Computed values

With r2SCAN+D3(BJ)-ATM, we obtain for strontium bismuth selenide (Sr$_3$Bi$_2$Se$_6$) (R-3m, #166) (-0.5% uniaxial strain along [1-100]) a calculated VBM–CBM gap of 1.03 eV.
Calculations on Xe (P6$_3$/mmc, #194) with SevenNet-l3i5+D3(BJ) (machine-learned potential) (remark: without LO-TO splitting) yield a highest optical phonon frequency at Γ of 30 cm^-1.
Calculations on Ba$_2$AsPS$_6$ (R3, #146) with HSE06+D3(BJ) yield a calculated direct band gap of 2.748 eV and a harmonic mean of the directional hole effective masses of 0.552 m_e.
Calculations on the Cr-Co-Ni compound CrCoNi$_3$ (Cm, #8) with MEAM (force field) yield a modulus of rigidity (Hill average) of 75.25 GPa, a Hill-averaged Young's modulus of 199.6 GPa, a highest zone-center phonon frequency of the computed cell of 297.1 cm^-1, a ΔE$_{mix}$ vs. I4/m CrCo$_4$ and I4/m CrNi$_4$ of -2.736 meV per atom, a Poisson's ratio (Voigt–Reuss–Hill average) of 0.326 and a longitudinal sound velocity v$_l$ (polycrystalline) of 5.829 km/s.
With PET-OMat-S (machine-learned potential), we obtain for scandium indium gallium nitride (Sc$_2$InGaN$_4$) (R3m, #160) an enthalpy of formation of -0.90 eV atom⁻¹.
With SOGGA, we obtain for NaCdP (F-43m) (remark: without LO-TO splitting) a highest optical phonon frequency at Γ of 262 cm^-1.
With optB88-vdW, we obtain for strontium palladium platinum hydride (Sr$_2$PdPtH$_8$) (C2/m, #12) an enthalpy of formation of -0.49 eV atom⁻¹.
With rigid-ion Morse (force field), we obtain for strontium calcium oxide (Sr$_2$CaO$_3$) (P-3m1, #164) (-0.5% biaxial strain in the (0001) plane) an E(ε) − E(0) of 0.315 meV per atom and a mean in-plane normal stress in the tension-positive convention of -0.659 GPa.
Calculations on the Ti-Nb-Al compound Ti$_2$NbAl$_2$ (Amm2, #38) with MS-PBEl (remark: doubtful: it includes the strain energy of another functional's geometry) yield an enthalpy of formation of -0.23 eV atom⁻¹.
With SCAN+rVV10, we obtain for WVSe2Te2 (P3m1) a D(E) averaged from about 0.2 eV below to about 0.2 eV above E$_F$ of 0.135 states/eV per atom, a spin polarisation of the electronic states near the Fermi level of -20.27 % and a highest spin moment of any atom of 1.103 μB.
With HSE06, we obtain for barium magnesium cadmium germanide (BaMgCdGe$_2$) (F222, #22) a D(E) averaged from about 0.4 eV below to about 0.4 eV above E$_F$ of 0.253 states/eV per atom, a highest zone-center phonon frequency of the computed cell of 242.3 cm^-1 and a ΔE$_{mix}$ vs. I4/mmm BaMg$_2$Ge$_2$ and I4/mmm BaCd$_2$Ge$_2$ of -10.74 meV per atom.
With PBEsol, we obtain for OsRuAs4 (P2/m) (remark: without LO-TO splitting) a highest optical phonon frequency at Γ of 315 cm^-1.